First-principles data

formula, symmetry, case, method, remark, result
"freestanding (011)-oriented ZrO2 thin film 8 cation layers thick, cut from the ferroelectric orthorhombic Pca2_1 phase", -, "bulk polarization along c, N in place of O on the positive termination and H⁺ bound to the negative one, 1 of each per 38 Å² cell", LDA on r2SCAN+rVV10 geometries, not checked against measurements, "surface energy σ (mean of both faces, relative to the crystal and free NH3 and H2O at 0 K) 1.88 J m⁻²; energy with respect to the bulk monoclinic (P21/c) phase and isolated NH3 and H2O molecules at 0 K 595.5 meV per cation; E(parent bulk) − E(monoclinic P21/c bulk) 40.1 meV per cation"
a free-standing (11-20) film of 11 cation layers cut from wurtzite (P63mc) ZnO, -, bare, LDA on r2SCAN+rVV10 geometries, not checked against measurements, "surface energy σ (mean of both faces) 1.22 J m⁻²; E − E_bulk(wurtzite, P63mc) 201.2 meV per cation; magnitude of the vacuum-level offset between the two faces 0.00 eV"
free-standing (111) slab of monoclinic (P21/c) Hf0.5Zr0.5O2 with 5 cation layers, -, "Hf planes alternating with Zr planes, NH3 coverage: 3 per 49 Å² cell on each face", LDA on r2SCAN+rVV10 geometries, not checked against measurements, "surface energy σ (mean of both faces, relative to the crystal and free NH3 at 0 K) 0.22 J m⁻²; E_form from bulk monoclinic P21/c and free molecular NH3 at 0 K 68.2 meV per cation; ΔE_ads per NH3 vs. the bare slab (exothermic if negative) -1.381 eV"
a free-standing (010) film of 5 cation layers cut from brookite (Pbca) TiO2, -, "indexed on a 9.2 × 5.4 × 5.1 Å cell, bare", r2SCAN+rVV10, not checked against measurements, surface energy σ (mean of both faces) 1.28 J m⁻²; magnitude of the vacuum-level offset between the two faces 0.00 eV
"free-standing HfO2 slab (parent phase: tetragonal P42/nmc, orientation: (101), cation layers: 5)", -, "indexed in a 3.6 × 3.6 × 5.2 Å basis, double-sided H2O adsorption, 5 per side per 45 Å² cell", one-shot HSE06 on r2SCAN+rVV10 orbitals and geometries, the same calculation in r2SCAN+rVV10 missed its lab check; it may have no barrier to the lower form; only metastable, "surface energy σ (mean of both faces, relative to the crystal and free H2O at 0 K) -0.44 J m⁻²; ΔE_ads per H2O vs. the bare slab (exothermic if negative) -0.915 eV"
NbSi2(11-20), "P6_422, no. 181", outer planes as cut: Si2/Nb2Si2/NbSi2/Si2 at depths of 0.0/0.1/1.3/2.4 Å, RPBE//rev-vdW-DF2, not checked against measurements, surface energy σ 1.83 J m⁻²
a free-standing (110) film of 10 cation layers cut from rock salt (Fm-3m) MgO, -, "2×2 cell, with 1 × (O replaced by 2 Cl) on each face per 50 Å² cell", r2SCAN on r2SCAN+rVV10 geometries, not checked against measurements, "surface energy σ (mean of both faces, relative to the crystal and free HCl and H2O at 0 K) 1.49 J m⁻²; energy relative to the bulk rock salt (Fm-3m) phase and free HCl and H2O at 0 K 230.2 meV per cation; total-energy change per oxygen atom of the bare film replaced by 2 Cl, with uptake of HCl and release of H2O (exothermic if negative) -3.189 eV; magnitude of the vacuum-level offset between the two faces 0.01 eV"
NiSi(102), "Pnma, no. 62", "outer planes as cut: Ni/Si/Ni/Ni at depths of 0.0/0.1/0.6/1.3 Å, axes: 5.2 × 3.4 × 5.6 Å", RPBE//rev-vdW-DF2, not checked against measurements, surface energy σ (at mid-range chemical potentials) 2.39 J m⁻²
Rh2Si(102), "Pnma, no. 62", "outer planes as cut: Rh/Rh/Rh/Rh at depths of 0.0/0.2/0.3/0.5 Å, axes: 5.5 × 3.9 × 7.4 Å", r2SCAN+rVV10//rev-vdW-DF2, not checked against measurements, surface energy σ (at mid-range chemical potentials) 3.01 J m⁻²
NiSi2(111), "Fm-3m, no. 225", outer planes as cut: Si/Ni/Si/Si at depths of 0.0/0.8/1.6/3.1 Å, optB88-vdW//rev-vdW-DF2, not checked against measurements; in this method the crystal is unstable against its neighbouring phases, surface energy σ 1.10 J m⁻²
free-standing rutile (P42/mnm) GeO2(001) slab with 3 cation layers, -, "bare surfaces, constrained to its original symmetry", r2SCAN+rVV10, not checked against measurements; keeps its phase only while its symmetry is held, surface energy σ (mean of both faces) 2.75 J m⁻²; total energy referenced to the bulk rutile structure (space group P42/mnm) 2221.6 meV per cation; excess energy over the most stable geometry identified for the same slab 214 meV per cation; magnitude of the vacuum-level offset between the two faces 0.00 eV
TiN, "Fm-3m, no. 225", "(5 -1 1) facet, miscut from (100), not reconstructed, energetically preferred edge in PBEsol at the middle of the chemical potential range, most undercoordinated atom nitrogen with 3 neighbors, 0.5 N atoms per period above the bulk-plus-terrace count", GGA-PBEsol, not checked against measurements, surface energy σ (chemical potentials midway between the pure elements' limits) 2.23 J m⁻²
Ni2Al3(11-21), "P-3m1, no. 164", "outer planes as cut: Al/Ni/Al/Al at depths of 0.0/0.3/0.7/1.2 Å, axes: 4.0 × 4.0 × 4.9 Å", r2SCAN+rVV10//rev-vdW-DF2, not checked against measurements, surface energy σ (at mid-range chemical potentials) 2.23 J m⁻²
a free-standing (100) film of 9 cation layers cut from rock salt (Fm-3m) GaN, -, bare, LDA on r2SCAN+rVV10 geometries, not checked against measurements, "surface energy σ (mean of both faces) 1.25 J m⁻²; E − E_bulk(wurtzite, P63mc) 1027.0 meV per cation; energy of the crystal that it was cut from relative to the bulk wurtzite (P63mc) phase 872.5 meV per cation; magnitude of the vacuum-level offset between the two faces 0.00 eV"
"free-standing α-Al2O3 in the corundum structure (R-3c, (01-12) slab, thickness = 3 cation layers)", -, "4.8 x 4.8 x 13.0 Å reference cell for hkl, uncovered surfaces", r2SCAN+rVV10, not checked against measurements, "surface energy σ (mean of both faces) 2.52 J m⁻²; energy relative to the bulk α (corundum, R-3c) phase 1275.0 meV per cation; magnitude of the vacuum-level offset between the two faces 1.88 eV"